LAK on r2SCAN geometries gives an O atom (bonded to 3 In and 1 Zn; 3.29 Å from the defect) at an O vacancy holding two H (charge +2; as one H on metal and a hydroxyl; the missing O was bonded to 3 Ga; nearest metals Ga at 1.6 Å, Ga at 2.1 Å, Ga at 2.7 Å, Ga at 2.9 Å and In at 3.4 Å) in a-InGaZnO4 (cooling rate 3 K/ps) (remark: such values missed their lab check; a learned potential made the glass; includes a lasting rearrangement of the glass) an oxygen-17 quadrupolar coupling C_Q of -1.71 MHz.